First-principles data

A Ni-on-In substitution in ordered In0.5Al0.5P (P-4m2) was studied in r2SCAN (remark: this charge state isn't settled), where its minimum Ni–P interatomic distance in charge state +1 equals 2.26 Å, its magnitude of the Ni displacement from its lattice site for defect charge +1 equals 0.02 Å, its minimum Ni–P interatomic distance in charge state 0 equals 2.29 Å and its magnitude of the Ni displacement from its lattice site for defect charge 0 equals 0.01 Å.